Computed values

RPBE//rev-vdW-DF2 run on CoSi (P213), (201) surface, outer planes as cut: Si/Si/Si/Si at depths of 0.0/0.3/0.6/0.9 Å (remark: not checked against measurements) finished: surface energy (at mid-range chemical potentials) = 2.00 J/m2
r²SCAN+rVV10 run on wurtzite-structure AlN with 41.7% of its cation sites occupied by Lu, no applied stress, one SQS realization with cell contents Al28Lu20N48 (remark: this method missed its lab check) finished: square of the thickness-mode electromechanical coupling factor kt = 19.5 %
HSE06 hybrid DFT run on rutile germanium(IV) oxide, point defect Sb_Ge (remark: a further charge may be stable; this method missed its lab check) finished: highest stable defect charge state = 1 e, lowest stable charge state q = 0.00 e
PBE0-D3(BJ)/SMD//B3LYP-D4 run on aqueous-phase reaction of As(OH)2(OAs(OH)2) with H2O to give two molecules of As(OH)3, undissociated solutes at 1 mol L⁻¹ in pure water, no explicit solvent molecules (remark: checked against only a few measurements) finished: ΔG of reaction (25 °C) = -11.5 kJ/mol
DFT-LDA run on antiparallel-stacked HfS2 bilayer (interlayer sliding, AbC AcB → AbC BaC), under a normal load of 1 GPa, stacking sequence read from the bottom, uppercase = anion (remark: the same calculation in r2SCAN+rVV10 missed its lab check) finished: shear soliton width (Frenkel-Kontorova model) = 4.05 nm
PBE0-D3(BJ)//ωB97X-D3(BJ) run on gas-phase dissociative electron attachment e⁻ + nHexNH2 → CH3CH2CH2CH2CH2CH2NH + H⁻, parent molecule: hexylamine (remark: not checked against measurements) finished: thermodynamic threshold (T = 0 K) = 3.48 eV
HSE06 hybrid DFT run on aluminium nitride (AlN), point defect Pb_Al, Δμi = 0 for all elements, relative to the elemental phases (remark: not checked against measurements) finished: formation energy (EF = Eg/2) = 6.65 eV, stable charge state q at midgap EF = 1 e, formation energy (charge +1, Fermi level at VBM) = 3.85 eV, formation energy (charge 0, Fermi level at VBM) = 7.33 eV, formation energy (charge -1, Fermi level at VBM) = 10.95 eV
r2SCAN meta-GGA run on underdense amorphous InGaZnO4 of density 5.53 g/cm³, In atom (neighbours O at 2.04, 2.06, 2.07 and 2.12 Å; nearest metal Zn at 3.31 Å; 2.55 Å from the defect) at an O vacancy (charge +2; the missing O was bonded to 3 In and 1 Ga; nearest metals Ga at 2.1 Å, In at 2.4 Å, In at 2.4 Å, In at 2.6 Å and In at 3.1 Å) (remark: such values missed their lab check, which had only other elements; a learned potential made the glass; the sign means little, as η is near 1) finished: ¹¹⁵In quadrupolar coupling constant C_Q = -199 MHz, asymmetry parameter η of the electric field gradient tensor = 0.95
r2SCAN meta-GGA run on PuNi3-type YIr3 finished: lattice parameter a (hexagonal setting) = 5.275 angstrom, lattice parameter c (hexagonal setting) = 26.210 angstrom
harmonic transition-state theory on optB88-vdW//rev-vdW-DF2 run on elementary step Ti(NH2)I4* → Ti(NH2)I3* + I* at the N/Ti-terminated (100) surface of TiN (remark: the same calculation in rev-vdW-DF2 missed its lab check on barriers) finished: log10(k1/s⁻¹), forward step, T = 200 °C = 9.8, log10(k1/s⁻¹), forward step, T = 300 °C = 10.3, log10(k1/s⁻¹), forward step, T = 400 °C = 10.6, log10 of the reverse rate coefficient in s⁻¹ per surface site at 300 °C, for unit coverages of the reacting species = 0.5
RPBE//rev-vdW-DF2 run on reaction IrCp(CO)2* → Ir(cyclo[CCHCHCHCH])(CO)2* + H* on Ir(211) (remark: it probably has a faster way to split) finished: energy of the activated complex relative to the reactant in the gas phase = -2.01 eV
r²SCAN+rVV10 run on wurtzite Al0.75Sc0.25N with Zn on 8.33% of the cation sites and O on 8.33% of the anion sites, zero pressure, single Al32Sc12Zn4N44O4 SQS realization, uniform (no nucleation or domain walls) switching through the layered hexagonal structure finished: VTS per cation = 21.56 Å^3, c/a ratio at the transition state = 1.287, calculated bandgap (at the transition state) = 2.23 eV
r²SCAN-D4//ωB97X-D3(BJ) run on the gas-phase abstraction Cu(iPr-amd) + CH3 → Cu(CH3CH(CH3)NC(CH3)NC(CH3)CH3) + CH4, iPr-amd: N,N'-diisopropylacetamidinate (remark: the same calculation in ωB97M-V missed its lab check on activation energies) finished: enthalpy of activation at 298 K (doublet pathway, from separated reactants) = -83.7 kJ/mol
rev-vdW-DF2 run on O in place of one Zr atom 1.1 Å below the Si-terminated ZrSi2(021) surface, axes c < a < b, O relaxes off the site (remark: metastable, as the impurity lies over 1 eV lower away from the site) finished: height of O relative to the top atomic plane of the clean surface = -0.76 angstrom, O offset from the lattice site = 1.65 angstrom, minimum O–Si interatomic distance = 1.68 angstrom, Bader effective charge of O = -1.59 e, maximum host-atom displacement Δr_max = 0.39 angstrom
ωB97M(2)//PBE0-D3(BJ) run on gas-phase reaction AlMe2(NHiPr) → AlHMe2 + HN=CMe2 (remark: not checked against measurements) finished: enthalpy of reaction at 298 K = 175.6 kJ/mol
ωB97X-D3(BJ) run on gas-phase abstraction Ru(dmbd)(CO)3 + CH3 → Ru(CH3C(CH2)C(CH2)CH2)(CO)3 + CH4, dmbd: 2,3-dimethylbutadiene finished: reacting C-H bond length in reactant 1 = 1.10 angstrom, Mayer bond order of the reacting C-H bond in the first reactant = 0.96, Hirshfeld partial charge on the Ru atom of the first reactant = 0.29 e, Hirshfeld atomic charge of the carbon at the reaction centre in the first reactant = -0.11 e